Computed values

We ran rev-vdW-DF2 on the band of the umbrella of CH3 bonded to Si (2 modes per cell) at the reacting site after the step SiMe3* → SiMe2* + Me* (earlier: SiMe3(NMe2) dissociates at its bond to NMe2) on uncovered (111) face of aluminum (A_cell = 1.1 nm²) (remark: such values missed their lab check in r2SCAN+rVV10; the product may have lower forms) and found that its intensity-weighted average harmonic wavenumber is 1208 cm⁻¹. When Al(CH3CH(CH2)CH3)2(CH2CHCH2) on an Al-terminated NiAl(100) slab is calculated with RPBE//rev-vdW-DF2 (remark: the same calculation in rev-vdW-DF2 missed its lab check), the adsorption energy E_ads (negative = bound) is -1.13 eV and the energy of formation from Al(s), CH4(g) and H2(g) is 9.01 eV. When aqueous-phase scission of the silicon–oxygen bond in Si(GeH3)3-OH (a molecular model for SiGe) by H3PO4 (3 extra explicit H2O, [etchant] = 1 M, direct route, no adduct) is calculated with ωB97M-V/SMD//B3LYP-D4 (remark: this method missed its lab check), the Gibbs energy change ΔG for forming the prereaction complex from the separated reactants at 25 °C is 22.4 kJ/mol, the transition-state Gibbs energy measured from the separated reactants, for formation of one Si-O bond, breaking of another and transfer of H, 25 °C is 67.8 kJ/mol and the Gibbs free energy of the product complex relative to the separated reactants at 25 °C is 10.3 kJ/mol. We ran GGA-PBEsol on the band of the Al-N stretch of NH2 bonded to Al (one mode per cell) at the reacting site after the step N-H* + SiMe3(NMe2) → N-SiMe3* + HNMe2 on AlN(10-10) passivated with one NH2 group on every outermost Al and one H atom on every outermost N (A_cell = 0.9 nm²) (remark: not checked against measurements; the product may have lower forms; rough, from few k-points) and found that its infrared band strength per cell, summed over the two in-plane axes is 19 km/mol. When the aqueous cleavage of the B-O bond of B(OH)2-OSi(OH)3 (a cluster model of borosilicate glass) by acid hydrolysis with H3O⁺ (6 further explicit waters, etchant at 1 mol/L, associative path) is calculated with ωB97M-V/SMD//B3LYP-D4 (remark: this method missed its lab check; in ωB97M-V/SMD it lies below a neighboring minimum, so is no barrier from that side; probably too high, as the hydronium must stay beside the bond), the ΔG(separated reactants → TS2) at 25 °C with 2 H transfers in TS2 is 49.4 kJ/mol and the free energy of the third transition state (B-O bond breaking with hydrogen transfer) with respect to the isolated reactants at 25 °C is 50.9 kJ/mol. We ran HISS on the (V_O + F) complex near the SiO2/Si0.5Ge0.5(001) interface with Si0.5Ge0.5 coherently strained to Si (in the Si0.5Ge0.5, 0.3 Å away from interface 1) (remark: one site in one model; shallow levels aren't counted) and found that its thermodynamically stable charge state for EF at the Si0.5Ge0.5 valence band maximum is 1 e and its q (EF at Si0.5Ge0.5 CBM) is -1 e. We ran r2SCAN meta-GGA on a defect pair of a Ga-on-As antisite defect and a vacancy on the As sublattice (Ga_As–V_As) in zinc blende GaAs (lowest-energy configuration for each charge state) and found that its relaxation volume for q = +1, EF at the VBM is 22.0 Å^3, its V_rel (q = +1, EF = CBM) is 39.7 Å^3, its minimum dE_f/dε over defect orientations for biaxial tensile strain in the (001) plane, q = +1, EF at the VBM is -134 meV/%, its maximum dE_f/dε over defect orientations for biaxial tensile strain in the (001) plane, q = +1, EF at the VBM is -72 meV/%, its lowest slope of formation energy vs. tensile strain among defect orientations, uniaxial stress along [110], charge +1, Fermi level at the valence band maximum is -69 meV/% and its maximum strain derivative of the defect formation energy over orientations, uniaxial tension along [110], charge state +1, Fermi level at the VBM is -9 meV/%. When BeSe [F-43m] (in tension along [110], other stresses relaxed) is calculated with r2SCAN meta-GGA (remark: on a k-mesh that may miss the band edges), the computed Eg at 27.5% strain in tension is 1.66 eV and the computed Eg at 30% strain in tension is 1.58 eV. We ran harmonic transition-state theory on optB88-vdW//rev-vdW-DF2 on RuCl2(CO)3(ads) → RuCl2(CO)2(ads) + CO(ads) on Zn-covered Ru(0001), initial Zn coverage 15.7 atoms nm⁻² (lateral cell area: 1.02 nm²) (remark: the same calculation in rev-vdW-DF2 missed its lab check on clean surfaces' barriers; it may split as it lands; may be too fast, as any rise to the separated fragments isn't counted) and found that its log10 of the forward rate coefficient in s⁻¹ at 200 °C is 1.1, its log10 of the forward rate coefficient in s⁻¹ at 300 °C is 3.2 and its log10 of the forward rate coefficient in s⁻¹ at 400 °C is 4.7. When a PtSSe-on-HfS2 heterobilayer at a fractional upper-layer shift of 5/6 of the long unit-cell diagonal from the AbC CaB registry, PtSSe ordered S-Pt-Se bottom to top (stacking written bottom to top (capitals = anions), both layers on one strained lattice, AbC AbC at 1/3) is calculated with r2SCAN+rVV10 (remark: not checked against measurements), the E − E(AbC AbC) is 60.78 meV per unit cell, the vertical separation between the closest atomic planes of neighboring layers is 3.377 Å and the Δφ (electrostatic potential in vacuum, above minus below) is 745.4 mV. We ran LAK with a full core hole on r2SCAN geometries on an O atom (neighbours Zn at 1.90 Å (which has 4 O), Zn at 1.98 Å (4 O), Zn at 2.04 Å (4 O), Zn at 2.05 Å (5 O)) in amorphous In-Zn oxide (In:Zn = 1:3) (defect-free, quenched sample 5, 1 eV broadening, energy scale calibrated to ZnO's measured peak) (remark: such values missed their lab check; a learned potential made the glass) and found that its O K-edge absorption threshold (taken at a cross-section of 0.25 Mb) is 531.93 eV, its centroid energy of the O K-edge absorption spectrum between 528 and 548 eV is 538.63 eV, its X-ray absorption peak energy Ep (O K edge, 1st of 4 peaks) is 535.2 eV, its position of the 2nd of 4 oxygen K-edge absorption peaks is 540.0 eV, its O K-edge photoabsorption peak location (no. 3 of 4) is 541.9 eV and its energy of the 4th of 4 peaks in the oxygen K-edge X-ray absorption spectrum is 546.8 eV. We ran RPBE on Ni replacing Cu at the Σ5 [001](310) symmetrical tilt boundary of fcc Cu (areal density of 1 Ni per 0.20 nm² of interface, extension normal to the interface at 0 K, in-plane cell vectors frozen, 40-site bicrystal, minimum width 3.6 Å, interfaces 12 Å apart, strain relative to the Ni-free bicrystal length, tensile stress positive) (remark: the boundary hardly binds this guest, so it's unlikely to reach this coverage) and found that its normal stress under 0% tensile strain is 1.1 GPa, its normal stress under 3% tensile strain is 5.1 GPa, its normal stress under 6% tensile strain is 8.0 GPa, its normal stress under 9% tensile strain is 10.2 GPa, its normal stress under 12% tensile strain is 11.9 GPa and its normal stress under 13.5% tensile strain is 12.6 GPa. We ran a mean-field microkinetic model on r2SCAN+rVV10//rev-vdW-DF2 (worse than guessing on published processes) on thermal ALD of Ir on Ir(211) from Ir(CH2CHCH2)(CO)3, then O3, then H2 (doses: 10 Pa for 2 s then 100 Pa for 10 s then 100 Pa for 10 s, with 5 s purges) (remark: this model missed its lab check; every site acts as a step edge in the model; the precursor already loosens a ligand as it lands; the model has no sink for the precursor's carbon, so any that stays limits growth; unlimited, CVD-like growth from an endless supply of gas, with solid C favoured) and found that its net number of Ir atoms deposited per unit area per cycle at 200 °C is 380 atoms/nm², its net number of Ir atoms deposited per unit area per cycle at 300 °C is 540 atoms/nm² and its net number of Ir atoms deposited per unit area per cycle at 400 °C is 380 atoms/nm². We ran r2SCAN on HSE06 geometries on a substitutional vanadium impurity at the Hf site in HfSiO4 [I41/amd] (charge -1, spin 1, about Cs symmetry, nucleus: O with 1 Si at 1.62 Å, 1 Hf at 2.10 Å and 1 V at 2.28 Å, 2.28 Å from the atom with the most spin) (remark: the sign means little, as η is near 1) and found that its quadrupolar coupling constant χ of oxygen-17 is 2.83 MHz. When Ti36Si54N10 as a non-crystalline solid (melt-and-quench structure, atoms held fixed) is calculated with PBEsol + Kubo-Greenwood (remark: the same calculation in r2SCAN missed its lab check on glasses; glasses richer in Si come out far too low; quenched so fast that a real film may be bonded otherwise; a learned potential made the glass), the residual (temperature-independent) part of the resistivity is 178 μΩ-cm. When the reaction Zn-O + H2 → Zn-H + H-O of one molecule with one Zn-O bond in amorphous ZnSnO3 (at one 2 Å bond picked for a low transition state, with the attacked Zn bonded to 4 O, and the leaving O to 1 Zn and 2 Sn at angles of 102° and 117° to the bond) is calculated with r2SCAN+rVV10 (remark: a learned potential made the glass; other bonds change too; reducing the cations instead may be far more favourable), the transition-state ΔZPE with respect to the free molecule and the bare glass is 0.10 eV and the ZPE correction to the reaction energy (from the gas-phase molecule and pristine glass) is 0.20 eV. When an O atom (bonded to 3 In; 3.98 Å from the defect) at an O vacancy (charge 0; the missing O was bonded to 2 In and 2 Zn; nearest metals Zn at 1.5 Å, In at 1.9 Å, In at 2.3 Å, Zn at 2.3 Å and Zn at 3.5 Å) in amorphous 3:1:1 indium-gallium-zinc oxide is calculated with r2SCAN meta-GGA (remark: such values missed their lab check; a learned potential made the glass; it may ionize in a larger cell), the ¹⁷O quadrupole coupling C_Q (eQV_zz/h) is 5.52 MHz and the quadrupolar asymmetry is 0.39. We ran r2SCAN+rVV10 on the band of the O-H stretch of hydrogen-bonded OH bonded to Hf and Zn (one mode per cell) at the reacting site after the step O-H* + HfCl4 → O-HfCl3* + HCl on hydroxylated (0001) surface of wurtzite ZnO with 5.6 bridging OH groups per nm² (A_cell = 1.1 nm²) (remark: the slab has an unscreened polarization field; the product may have lower forms) and found that its mean internuclear distance r of the bonds taking part in the stretch is 1.064 Å, its longitudinal Cartesian force constant between the bonded atoms is 15.2 eV/Å² and its H···O hydrogen-bond length is 1.43 Å. When the CN adsorbate on the IrAl(110) slab with mixed Al–Ir termination and a pre-existing Al adlayer of 15.6 atoms/nm² (lateral cell area: 1.02 nm²) is calculated with rev-vdW-DF2 (remark: the surface itself rearranges), the net atoms-in-molecules (AIM) charge of the adsorbate is -0.87 e, the work function change upon adsorption, ΔΦ is 1.34 eV and the wavenumber of the stiffest harmonic adsorbate mode is 2178 cm⁻¹. When diamond (Fd-3m) with Sb on 0.781% of the C sites (1.4×10²¹ cm⁻³) (periodic array of neutral dopants, at the undoped r2SCAN lattice, no spin-orbit coupling) is calculated with LAK on r2SCAN geometries (remark: not checked against measurements), the computed EC − EV of the undoped host is 4.749 eV. When the reaction Rh(acac)(cod)* → Rh(cod)* + acac* on Rh(111) precovered with 23.5 B per nm² (1.57 nm² cell, acac: acetylacetonate, cod: 1,5-cyclooctadiene) is calculated with harmonic transition-state theory on rev-vdW-DF2 (remark: this method missed its lab check on clean surfaces' barriers; the layer has a lower arrangement that the search missed; the barrier may be far too high, as the path may not begin at the reactant's lowest pose; the saddle has no imaginary mode on a rigid slab; the surface itself rearranges; the search may have missed a lower arrangement of the layer; DFT didn't follow the whole path; the saddle is mainly another motion than the bond's breaking; may be too fast, as any rise to the separated fragments isn't counted), the log10 of the reactive sticking coefficient at 300 °C is 0.0. We ran harmonic transition-state theory on rev-vdW-DF2 on the reaction Al(CH3CH(CH2)CH3)3* → Al(CH3CH(CH2)CH3)2* + CH3CH(CH2)CH3* on Al-terminated RuAl(100) precovered with 1.2 dmbd per nm² (1.61 nm² cell, dmbd: 2,3-dimethylbutadiene) (remark: this method missed its lab check on clean surfaces' barriers; may be too fast, as any rise to the separated fragments isn't counted) and found that its log10 of the forward rate coefficient in s⁻¹ at 200 °C is -1.1, its log10 of the forward rate coefficient in s⁻¹ at 300 °C is 1.0 and its log10 of the forward rate coefficient in s⁻¹ at 400 °C is 2.5. We ran r2SCAN+rVV10 + harmonic transition-state theory on rescaled rev-vdW-DF2 geometries and vibrations on inward H diffusion at the FM Ni(111) surface (H coverage 10.5 nm⁻² (5 atoms/cell), the most weakly held atom hopping from its lowest-energy site in the top 2.15 Å to its lowest-energy site 2.15–4.3 Å down, the rest remaining on the surface, no tunneling) (remark: not checked against measurements) and found that its decadic logarithm of the 200 °C rate coefficient in s⁻¹ is 6.7, its decadic logarithm of the 300 °C rate coefficient in s⁻¹ is 7.8 and its decadic logarithm of the 400 °C rate coefficient in s⁻¹ is 8.6. We ran r2SCAN+rVV10 on rescaled r2SCAN geometries on N trapped at a vacancy of Si in CoSi [P213] (nearest neighbors of N: 3 Co) (remark: not checked against measurements) and found that its Eb of interstitial N to the vacancy (no ZPE, Eb > 0 for attraction) is 1.81 eV and its zero-point-corrected vacancy binding energy E_bind of interstitial N (ZPE from r2SCAN, positive when binding is favorable) is 1.85 eV.